First-principles data

Task: estimate the r²SCAN+rVV10 result for titanium-doped Hf0.75Zr0.25O2 in the polar Pca2_1 phase, Ti on 3.12% of cation sites (stress-free, one quasi-random Hf23Zr8TiO64 cell, single domain, axis 1 the long one and 3 along the polarization as counted from fluorite) (remark: not checked against measurements).
Answer: C44 95 GPa, C55 94 GPa and C66 136 GPa

Task: estimate the GGA-PBEsol result for cation-codoped polar orthorhombic HfO2 containing Mg (3.12% of cation sites) and Nb (6.25% of cation sites) (stress-free, one quasi-random Hf29Nb2MgO64 cell, single domain, axis 1 the long one and 3 along the polarization as counted from fluorite) (remark: not checked against measurements).
Answer: C44 88 GPa, C55 88 GPa and C66 128 GPa

Q: What does DFT-LDA give for cation-codoped polar orthorhombic Hf0.5Zr0.5O2 containing Sr (6.25% of cation sites) and W (6.25% of cation sites) (stress-free, one quasi-random Hf14Zr14Sr2W2O64 cell, single domain, axis 1 the long one and 3 along the polarization as counted from fluorite) (remark: not checked against measurements)?
A: The C44 is 83 GPa, the C55 is 84 GPa and the C66 is 121 GPa.

Task: estimate the r²SCAN result for cation-codoped polar orthorhombic ZrO2 containing Ba (6.25% of cation sites) and Ta (12.5% of cation sites) (stress-free, one quasi-random Zr26Ta4Ba2O64 cell, single domain, axis 1 the long one and 3 along the polarization as counted from fluorite) (remark: not checked against measurements).
Answer: C44 79 GPa, C55 66 GPa and C66 96 GPa

Task: estimate the r²SCAN+rVV10 result for cation-codoped polar orthorhombic HfO2 containing Si (3.12% of cation sites) and Ce (3.12% of cation sites) (stress-free, one quasi-random Hf30SiCeO64 cell, single domain, axis 1 the long one and 3 along the polarization as counted from fluorite) (remark: not checked against measurements).
Answer: C44 89 GPa, C55 83 GPa and C66 123 GPa